Computed values

crystal & method & result \\
\hline
Mo in place of one Ru atom 4.2 Å below the Ru(0001) surface & rev-vdW-DF2 & height h of Mo above the top atoms of the bare surface -4.18 Å; Mo displacement from the ideal lattice site 0.01 Å; nearest-neighbor Mo–Ru distance 2.66 Å; Bader charge on Mo 0.74 e; largest atomic displacement in the host lattice 0.03 Å \\
substitutional Mo at a site 2.1 Å below the Cu(111) surface & rev-vdW-DF2 & height h of Mo above the top atoms of the bare surface -1.96 Å; Mo displacement from the ideal lattice site 0.09 Å; nearest-neighbor Mo–Cu distance 2.56 Å; Bader charge on Mo 0.50 e; largest atomic displacement in the host lattice 0.12 Å \\
Mo_Ta in Al$_{3}$Ta(110) (Al-terminated, site depth 1.3 Å) & rev-vdW-DF2 & height h of Mo above the top atoms of the bare surface -1.35 Å; Mo displacement from the ideal lattice site 0.09 Å; nearest-neighbor Mo–Al distance 2.61 Å; Bader charge on Mo -1.37 e; largest atomic displacement in the host lattice 0.04 Å \\
substitutional Mo at a top-layer Al site of the Al/Sc-terminated Al$_{3}$Sc(111) surface & rev-vdW-DF2 & height h of Mo above the top atoms of the bare surface -0.27 Å; Mo displacement from the ideal lattice site 0.29 Å; nearest-neighbor Mo–Al distance 2.76 Å; nearest-neighbor Mo–Sc distance 2.80 Å; Bader charge on Mo -1.10 e; largest atomic displacement in the host lattice 0.15 Å \\